## monoclinic ordered Sn0.5Si0.5HfO4 in P2/m
MACE-MPA-0 (machine-learned potential) results
shear modulus (VRH average): 96.07 GPa
VRH Young's modulus: 248.1 GPa
Poisson's ratio from the Hill-averaged bulk and shear moduli: 0.291
speed of sound (longitudinal, polycrystalline): 6.534 km/s
v_t (polycrystal): 3.546 km/s
θ_D from elastic constants: 522.8 K

## orthorhombic ordered In0.2Ga0.2Al0.6As in Imm2
PET-OMAD-S (machine-learned potential) results
shear modulus (VRH average): 32.65 GPa
VRH Young's modulus: 83.67 GPa
Poisson's ratio from the Hill-averaged bulk and shear moduli: 0.281
empirical Vickers hardness estimate: 4.931 GPa
speed of sound (longitudinal, polycrystalline): 4.907 km/s
v_t (polycrystal): 2.708 km/s

## tetragonal AgRh2Sc3 in P4/mmm
DFT (PBEsol) results
shear modulus (VRH average): 41.39 GPa
VRH Young's modulus: 111.5 GPa
second-order elastic constant C11: 176.0 GPa
second-order elastic constant C12: 104.3 GPa
second-order elastic constant C13: 96.64 GPa
second-order elastic constant C33: 148.7 GPa

## tetragonal Zn3Au2Nb in P4/mmm
PET-OMat-S (machine-learned potential) results
shear modulus (VRH average): 37.69 GPa
VRH Young's modulus: 102.5 GPa
second-order elastic constant C11: 171.8 GPa
second-order elastic constant C12: 92.05 GPa
second-order elastic constant C13: 108.4 GPa
second-order elastic constant C33: 137.2 GPa

## tetragonal Pd4Sc3Y in P4/mmm
SevenNet-0 (machine-learned potential) results
shear modulus (VRH average): 13.42 GPa
VRH Young's modulus: 38.58 GPa
second-order elastic constant C11: 124.4 GPa
second-order elastic constant C12: 83.14 GPa
second-order elastic constant C13: 98.89 GPa
second-order elastic constant C33: 120.7 GPa

## monoclinic Sr2SbSnBi in P2_1/m
PET-MAD-S 1.6 (machine-learned potential) results
shear modulus (VRH average): 12.84 GPa
VRH Young's modulus: 33.40 GPa
Poisson's ratio from the Hill-averaged bulk and shear moduli: 0.300
speed of sound (longitudinal, polycrystalline): 2.850 km/s
v_t (polycrystal): 1.523 km/s
θ_D from elastic constants: 151.4 K

## Cu2MgSiS3Te in Cm
PET-OMat-S (machine-learned potential) results
shear modulus (VRH average): 27.05 GPa
VRH Young's modulus: 71.24 GPa
Poisson's ratio from the Hill-averaged bulk and shear moduli: 0.317
speed of sound (longitudinal, polycrystalline): 5.022 km/s
v_t (polycrystal): 2.600 km/s
θ_D from elastic constants: 314.5 K

## rhombohedral ordered Mg0.5Hg0.5O in R-3m
optB88-vdW results
shear modulus (VRH average): 22.57 GPa
VRH Young's modulus: 62.55 GPa
second-order elastic constant C11: 129.6 GPa
second-order elastic constant C12: 40.92 GPa
second-order elastic constant C13: 48.09 GPa

## Ba2SnO4 in Fddd
SevenNet-l3i5 (machine-learned potential) results
shear modulus (VRH average): 21.49 GPa
VRH Young's modulus: 57.91 GPa
Poisson's ratio from the Hill-averaged bulk and shear moduli: 0.348
speed of sound (longitudinal, polycrystalline): 4.214 km/s
v_t (polycrystal): 2.036 km/s
θ_D from elastic constants: 247.2 K

## rhombohedral AuSr2As in R3m
PET-MAD-S 1.6 (machine-learned potential) results
shear modulus (VRH average): 15.87 GPa
VRH Young's modulus: 41.39 GPa
total energy with respect to the Fm-3m structure: 43.94 meV atom⁻¹
Poisson's ratio from the Hill-averaged bulk and shear moduli: 0.304
speed of sound (longitudinal, polycrystalline): 3.162 km/s
v_t (polycrystal): 1.678 km/s

## orthorhombic MoZr2HfN4 in Pmmm
SevenNet-l3i5 (machine-learned potential) results
shear modulus (VRH average): 88.72 GPa
VRH Young's modulus: 240.5 GPa
Poisson's ratio from the Hill-averaged bulk and shear moduli: 0.355
speed of sound (longitudinal, polycrystalline): 6.609 km/s
v_t (polycrystal): 3.130 km/s
θ_D from elastic constants: 461.1 K

## Zr3Au2Cd in P4/mmm
PET-OMat-S (machine-learned potential) results
shear modulus (VRH average): 27.40 GPa
VRH Young's modulus: 75.63 GPa
second-order elastic constant C11: 111.8 GPa
second-order elastic constant C12: 98.79 GPa
second-order elastic constant C13: 95.89 GPa
second-order elastic constant C33: 151.7 GPa

## cubic Ru3FeSi4 in Im-3m
r2SCAN meta-GGA results
shear modulus (VRH average): 115.5 GPa
VRH Young's modulus: 303.8 GPa
max. Γ phonon freq. (computed cell): 358.8 cm^-1
formation energy referenced to the Pm-3m phases of FeSi and RuSi: 50.82 meV atom⁻¹
Poisson's ratio from the Hill-averaged bulk and shear moduli: 0.315
speed of sound (longitudinal, polycrystalline): 7.228 km/s

## Ba2ZrPdO6 in Fm-3m
r2SCAN meta-GGA results
shear modulus (VRH average): 97.71 GPa
VRH Young's modulus: 244.8 GPa
second-order elastic constant C11: 322.0 GPa
second-order elastic constant C12: 86.50 GPa
second-order elastic constant C44: 86.24 GPa

## orthorhombic GaZnLa in Imm2
PET-OMat-S (machine-learned potential) results
shear modulus (VRH average): 37.55 GPa
VRH Young's modulus: 90.79 GPa
Poisson's ratio from the Hill-averaged bulk and shear moduli: 0.209
speed of sound (longitudinal, polycrystalline): 3.920 km/s
v_t (polycrystal): 2.378 km/s
θ_D from elastic constants: 275.7 K

## cubic VAg3Se4 in P-43m
PET-MAD-S 1.6+D3(BJ) (machine-learned potential) results
shear modulus (VRH average): 10.44 GPa
VRH Young's modulus: 26.91 GPa
second-order elastic constant C11: 42.75 GPa
second-order elastic constant C12: 10.48 GPa
second-order elastic constant C44: 7.74 GPa
Poisson's ratio from the Hill-averaged bulk and shear moduli: 0.289

## cubic LaAgMgCa in F-43m
PET-OMat-S (machine-learned potential) results
shear modulus (VRH average): 15.58 GPa
VRH Young's modulus: 40.70 GPa
second-order elastic constant C11: 47.06 GPa
second-order elastic constant C12: 28.93 GPa
second-order elastic constant C44: 22.39 GPa
Poisson's ratio from the Hill-averaged bulk and shear moduli: 0.306

## Mg3Sc2 in R-3m
SevenNet-l3i5 (machine-learned potential) results
shear modulus (VRH average): 16.61 GPa
VRH Young's modulus: 44.05 GPa
second-order elastic constant C11: 67.69 GPa
second-order elastic constant C12: 33.87 GPa
second-order elastic constant C13: 23.57 GPa
second-order elastic constant C33: 82.27 GPa

## rhombohedral ordered Cd0.25Mg0.75Se0.75Te0.25 in R3m
SevenNet-l3i5 (machine-learned potential) results
shear modulus (VRH average): 16.17 GPa
VRH Young's modulus: 42.90 GPa
second-order elastic constant C11: 66.49 GPa
second-order elastic constant C12: 30.68 GPa
second-order elastic constant C13: 26.19 GPa
second-order elastic constant C33: 71.12 GPa

## Na2La4Ta2S11O in P1
MACE-MPA-0+D3(BJ) (machine-learned potential) results
shear modulus (VRH average): 26.30 GPa
VRH Young's modulus: 68.99 GPa
max. Γ phonon freq. (computed cell): 657.3 cm^-1
formation energy referenced to the P21/c phases of NaLa2TaO6 and NaLa2TaS6: 17.04 meV atom⁻¹
Poisson's ratio from the Hill-averaged bulk and shear moduli: 0.311
speed of sound (longitudinal, polycrystalline): 4.354 km/s

## tetragonal Au2Ti3 in I4/mmm
SevenNet-l3i5 (machine-learned potential) results
remark: doubtful: it relaxed to a cell whose proportions differ from the given one's by over 8%
shear modulus (VRH average): 31.11 GPa
VRH Young's modulus: 85.26 GPa
second-order elastic constant C11: 116.8 GPa
second-order elastic constant C12: 90.51 GPa
second-order elastic constant C13: 109.0 GPa
second-order elastic constant C33: 188.6 GPa

## LiTlGeF6 in P312
PET-MAD-S 1.6 (machine-learned potential) results
shear modulus (VRH average): 13.67 GPa
VRH Young's modulus: 35.81 GPa
second-order elastic constant C11: 49.87 GPa
second-order elastic constant C12: 21.05 GPa
second-order elastic constant C13: 20.57 GPa
second-order elastic constant C33: 58.66 GPa

## hexagonal RuLiAs in P-62m
MACE-MPA-0 (machine-learned potential) results
shear modulus (VRH average): 39.99 GPa
VRH Young's modulus: 105.8 GPa
second-order elastic constant C11: 222.5 GPa
second-order elastic constant C12: 104.5 GPa
second-order elastic constant C13: 88.76 GPa
second-order elastic constant C33: 79.69 GPa

## tetragonal Al2CuMo in P4/mmm
PET-OMat-S (machine-learned potential) results
shear modulus (VRH average): 76.15 GPa
VRH Young's modulus: 194.7 GPa
second-order elastic constant C11: 208.6 GPa
second-order elastic constant C12: 110.3 GPa
second-order elastic constant C13: 115.4 GPa
second-order elastic constant C33: 221.1 GPa